Within rev-vdW-DF2, I transfer from adsorbed cyclo[C(CH$_2$CH$_3$)(SiI$_3$)CHCHCHCH] to the Si-terminated IrSi(011) surface (indexed with b < a < c) to form adsorbed cyclo[C(CH$_2$CH$_3$)(SiI$_2$)CHCHCHCH] (remark: not checked against measurements) is found to have a reaction energy relative to isolated adsorbed species, without coadsorbate interactions of -2.30 eV.
Within r2SCAN+rVV10//rev-vdW-DF2, HiPr-amd adsorbed on Al-terminated θ-CuAl2(001) (HiPr-amd: N,N'-diisopropylacetamidine) (remark: the same calculation in rev-vdW-DF2 missed its lab check on binding energies) is found to have an adsorption Gibbs free energy ΔG$_{ads}$(T, p) at T = 200 °C and p = 10 Pa, harmonic approximation of -0.36 eV, an adsorption Gibbs free energy ΔG$_{ads}$(T, p) at T = 300 °C and p = 10 Pa, harmonic approximation of -0.01 eV and an adsorption Gibbs free energy ΔG$_{ads}$(T, p) at T = 400 °C and p = 10 Pa, harmonic approximation of 0.32 eV.